BiMnS2Cl (Pnma) / r²SCAN / Mn NQCC (absolute value): 24.3 MHz / highest nuclear quadrupole resonance frequency of manganese: 6.98 MHz / Vzz(Cl): -5.94 ×10²¹ V/m² / Cl-site field-gradient asymmetry parameter: 0.52 / Cl NQCC (absolute value): 11.7 MHz / highest nuclear quadrupole resonance frequency of chlorine: 6.12 MHz